Calculated properties

With LAK, we obtain for HfTi2ZrO8 [P422] (remark: doubtful: it includes the strain energy of another functional's geometry) a Hf3ZrO8–Ti3ZrO8 mixing energy (P-42m endmembers as reference) of -39.89 meV atom⁻¹.